Computed values

Q: What does Boltzmann equation in PET-MAD, on a structure that the potential relaxed and DFT didn't give for ordered Ge0.5Si0.5 (space group No. 187) (temperature: 300)?
A: The proportion of lattice thermal conductivity due to interband phonon tunnelling at 300 K (Boltzmann transport, machine-learned interatomic potential) is 0.0 %, the MLIP-BTE ratio of four-phonon to total scattering for heat-conducting modes at T = 300 K is 6 % and the MFP below which phonons contribute 50% of κ_lat at 300 K (ML potential, BTE) is 119.7 nm.

Task: estimate the Boltzmann equation in PET-MAD, on a structure that the potential relaxed and DFT didn't result for CaMg2As2 (space group No. 164) (temperature: 300, grain: 50).
Answer: proportion of lattice thermal conductivity due to interband phonon tunnelling at 300 K (Boltzmann transport, machine-learned interatomic potential) 1 %, MLIP-BTE ratio of four-phonon to total scattering for heat-conducting modes at T = 300 K 9 %, MFP below which phonons contribute 50% of κ_lat at 300 K (ML potential, BTE) 26.6 nm and direction-averaged κL for 50 nm grains at 300 K from the phonon BTE with an MLIP 3.82 W/(m·K)

Q: What does Boltzmann equation in PET-MAD, on a structure that the potential relaxed and DFT didn't give for ZnBr2 (zinc bromide) (space group No. 122) (temperature: 300)?
A: The proportion of lattice thermal conductivity due to interband phonon tunnelling at 300 K (Boltzmann transport, machine-learned interatomic potential) is 9 %, the MLIP-BTE ratio of four-phonon to total scattering for heat-conducting modes at T = 300 K is 27 % and the MFP below which phonons contribute 50% of κ_lat at 300 K (ML potential, BTE) is 8.5 nm.

Q: What does Boltzmann equation in PET-MAD, on a structure that the potential relaxed and DFT didn't give for CdHfO3 (cadmium hafnate) (space group No. 161) (temperature: 300)?
A: The proportion of lattice thermal conductivity due to interband phonon tunnelling at 300 K (Boltzmann transport, machine-learned interatomic potential) is 7 %, the MLIP-BTE ratio of four-phonon to total scattering for heat-conducting modes at T = 300 K is 16 % and the MFP below which phonons contribute 50% of κ_lat at 300 K (ML potential, BTE) is 32.8 nm.

Task: estimate the Boltzmann equation in PET-MAD, on a structure that the potential relaxed and DFT didn't result for Na3AgPb2O6 (space group No. 12) (temperature: 300).
Answer: proportion of lattice thermal conductivity due to interband phonon tunnelling at 300 K (Boltzmann transport, machine-learned interatomic potential) 21 %, MLIP-BTE ratio of four-phonon to total scattering for heat-conducting modes at T = 300 K 17 % and MFP below which phonons contribute 50% of κ_lat at 300 K (ML potential, BTE) 10.0 nm

Task: estimate the Boltzmann equation in PET-MAD, on a structure that the potential relaxed and DFT didn't result for Tl2Cu2Sn3Se8 (space group No. 12) (temperature: 300).
Answer: proportion of lattice thermal conductivity due to interband phonon tunnelling at 300 K (Boltzmann transport, machine-learned interatomic potential) 31 % and MFP below which phonons contribute 50% of κ_lat at 300 K (ML potential, BTE) 3.0 nm

Task: estimate the Boltzmann equation in PET-MAD, on a structure that the potential relaxed and DFT didn't result for NaSbO3 (sodium antimonate) (space group No. 52) (temperature: 300).
Answer: proportion of lattice thermal conductivity due to interband phonon tunnelling at 300 K (Boltzmann transport, machine-learned interatomic potential) 9 %, MLIP-BTE ratio of four-phonon to total scattering for heat-conducting modes at T = 300 K 10 % and MFP below which phonons contribute 50% of κ_lat at 300 K (ML potential, BTE) 23.5 nm

Task: estimate the Boltzmann equation in PET-MAD, on a structure that the potential relaxed and DFT didn't result for BaGa2Se4 (space group No. 66) (temperature: 300).
Answer: proportion of lattice thermal conductivity due to interband phonon tunnelling at 300 K (Boltzmann transport, machine-learned interatomic potential) 4 %, MLIP-BTE ratio of four-phonon to total scattering for heat-conducting modes at T = 300 K 9 % and MFP below which phonons contribute 50% of κ_lat at 300 K (ML potential, BTE) 22.5 nm

Task: estimate the Boltzmann equation in PET-MAD, on a structure that the potential relaxed and DFT didn't result for Pb2TeO5 (space group No. 15) (temperature: 300).
Answer: proportion of lattice thermal conductivity due to interband phonon tunnelling at 300 K (Boltzmann transport, machine-learned interatomic potential) 30 %, MLIP-BTE ratio of four-phonon to total scattering for heat-conducting modes at T = 300 K 14 % and MFP below which phonons contribute 50% of κ_lat at 300 K (ML potential, BTE) 2.1 nm

Q: What does Boltzmann equation in PET-MAD, on a structure that the potential relaxed and DFT didn't give for K4CuAuP2 (space group No. 12) (temperature: 300)?
A: The proportion of lattice thermal conductivity due to interband phonon tunnelling at 300 K (Boltzmann transport, machine-learned interatomic potential) is 15 %, the MLIP-BTE ratio of four-phonon to total scattering for heat-conducting modes at T = 300 K is 17 % and the MFP below which phonons contribute 50% of κ_lat at 300 K (ML potential, BTE) is 6.7 nm.

Task: estimate the Boltzmann equation in PET-MAD, on a structure that the potential relaxed and DFT didn't result for AgPaO3 (space group R-3c) (temperature: 300).
Answer: proportion of lattice thermal conductivity due to interband phonon tunnelling at 300 K (Boltzmann transport, machine-learned interatomic potential) 8 %, MLIP-BTE ratio of four-phonon to total scattering for heat-conducting modes at T = 300 K 12 % and MFP below which phonons contribute 50% of κ_lat at 300 K (ML potential, BTE) 7.3 nm

Task: estimate the Boltzmann equation in PET-MAD, on a structure that the potential relaxed and DFT didn't result for K4CdAs2 (space group No. 166) (temperature: 300).
Answer: proportion of lattice thermal conductivity due to interband phonon tunnelling at 300 K (Boltzmann transport, machine-learned interatomic potential) 11 %, MLIP-BTE ratio of four-phonon to total scattering for heat-conducting modes at T = 300 K 11 % and MFP below which phonons contribute 50% of κ_lat at 300 K (ML potential, BTE) 14.4 nm

Q: What does Boltzmann equation in PET-MAD, on a structure that the potential relaxed and DFT didn't give for antiperovskite Sr3GeO (space group No. 62) (temperature: 300)?
A: The proportion of lattice thermal conductivity due to interband phonon tunnelling at 300 K (Boltzmann transport, machine-learned interatomic potential) is 13 %, the MLIP-BTE ratio of four-phonon to total scattering for heat-conducting modes at T = 300 K is 10 % and the MFP below which phonons contribute 50% of κ_lat at 300 K (ML potential, BTE) is 9.9 nm.

Q: What does Boltzmann equation in PET-MAD, on a structure that the potential relaxed and DFT didn't give for Y2HgS4 (space group No. 227) (temperature: 300)?
A: The proportion of lattice thermal conductivity due to interband phonon tunnelling at 300 K (Boltzmann transport, machine-learned interatomic potential) is 17 %, the MLIP-BTE ratio of four-phonon to total scattering for heat-conducting modes at T = 300 K is 8 % and the MFP below which phonons contribute 50% of κ_lat at 300 K (ML potential, BTE) is 5.1 nm.

Q: What does Boltzmann equation in PET-OMat, on a structure that the potential relaxed and DFT didn't give for TlEr2In3O9 (space group No. 185) (temperature: 300)?
A: The proportion of lattice thermal conductivity due to interband phonon tunnelling at 300 K (Boltzmann transport, machine-learned interatomic potential) is 15 %, the MLIP-BTE ratio of four-phonon to total scattering for heat-conducting modes at T = 300 K is 11 % and the MFP below which phonons contribute 50% of κ_lat at 300 K (ML potential, BTE) is 15.3 nm.

Task: estimate the Boltzmann equation in PET-OMAD, on a structure that the potential relaxed and DFT didn't result for K2BaSnTe4 (space group No. 121) (temperature: 300).
Answer: proportion of lattice thermal conductivity due to interband phonon tunnelling at 300 K (Boltzmann transport, machine-learned interatomic potential) 22 %, MLIP-BTE ratio of four-phonon to total scattering for heat-conducting modes at T = 300 K 20 % and MFP below which phonons contribute 50% of κ_lat at 300 K (ML potential, BTE) 4.2 nm

Q: What does Boltzmann equation in PET-MAD, on a structure that the potential relaxed and DFT didn't give for NaYAs4O12 (space group No. 162) (temperature: 300)?
A: The proportion of lattice thermal conductivity due to interband phonon tunnelling at 300 K (Boltzmann transport, machine-learned interatomic potential) is 5 %, the MLIP-BTE ratio of four-phonon to total scattering for heat-conducting modes at T = 300 K is 4 % and the MFP below which phonons contribute 50% of κ_lat at 300 K (ML potential, BTE) is 21.5 nm.

Q: What does Boltzmann equation in PET-MAD, on a structure that the potential relaxed and DFT didn't give for BaSrAs2 (space group P-62m) (temperature: 300)?
A: The proportion of lattice thermal conductivity due to interband phonon tunnelling at 300 K (Boltzmann transport, machine-learned interatomic potential) is 6 %, the MLIP-BTE ratio of four-phonon to total scattering for heat-conducting modes at T = 300 K is 6 % and the MFP below which phonons contribute 50% of κ_lat at 300 K (ML potential, BTE) is 17.8 nm.

Task: estimate the Boltzmann equation in PET-MAD, on a structure that the potential relaxed and DFT didn't result for NaNbB2O6 (space group No. 148) (temperature: 300, grain: 20).
Answer: proportion of lattice thermal conductivity due to interband phonon tunnelling at 300 K (Boltzmann transport, machine-learned interatomic potential) 6 %, MLIP-BTE ratio of four-phonon to total scattering for heat-conducting modes at T = 300 K 13 %, MFP below which phonons contribute 50% of κ_lat at 300 K (ML potential, BTE) 18.3 nm and direction-averaged κL for 20 nm grains at 300 K from the phonon BTE with an MLIP 2.9 W/(m·K)

Task: estimate the Boltzmann equation in PET-MAD, on a structure that the potential relaxed and DFT didn't result for CuAsSe (space group No. 62) (temperature: 300).
Answer: proportion of lattice thermal conductivity due to interband phonon tunnelling at 300 K (Boltzmann transport, machine-learned interatomic potential) 3 %, MLIP-BTE ratio of four-phonon to total scattering for heat-conducting modes at T = 300 K 13 % and MFP below which phonons contribute 50% of κ_lat at 300 K (ML potential, BTE) 48.0 nm

Task: estimate the Boltzmann equation in PET-OMat, on a structure that the potential relaxed and DFT didn't result for SmOF (samarium oxyfluoride) (space group No. 176) (temperature: 300).
Answer: proportion of lattice thermal conductivity due to interband phonon tunnelling at 300 K (Boltzmann transport, machine-learned interatomic potential) 10 %, MLIP-BTE ratio of four-phonon to total scattering for heat-conducting modes at T = 300 K 5 % and MFP below which phonons contribute 50% of κ_lat at 300 K (ML potential, BTE) 29.5 nm

Task: estimate the Boltzmann equation in PET-MAD, on a structure that the potential relaxed and DFT didn't result for NaTaS2 (space group No. 194) (temperature: 300).
Answer: proportion of lattice thermal conductivity due to interband phonon tunnelling at 300 K (Boltzmann transport, machine-learned interatomic potential) 1 %, MLIP-BTE ratio of four-phonon to total scattering for heat-conducting modes at T = 300 K 15 % and MFP below which phonons contribute 50% of κ_lat at 300 K (ML potential, BTE) 56.8 nm

Task: estimate the Boltzmann equation in PET-MAD, on a structure that the potential relaxed and DFT didn't result for perovskite barium zirconium sulfide (temperature: 300).
Answer: proportion of lattice thermal conductivity due to interband phonon tunnelling at 300 K (Boltzmann transport, machine-learned interatomic potential) 21 %, MLIP-BTE ratio of four-phonon to total scattering for heat-conducting modes at T = 300 K 9 % and MFP below which phonons contribute 50% of κ_lat at 300 K (ML potential, BTE) 7.0 nm

Task: estimate the Boltzmann equation in PET-MAD, on a structure that the potential relaxed and DFT didn't result for antiperovskite Sr3SbN (space group No. 221) (temperature: 300).
Answer: proportion of lattice thermal conductivity due to interband phonon tunnelling at 300 K (Boltzmann transport, machine-learned interatomic potential) 8 %, MLIP-BTE ratio of four-phonon to total scattering for heat-conducting modes at T = 300 K 13 % and MFP below which phonons contribute 50% of κ_lat at 300 K (ML potential, BTE) 4.1 nm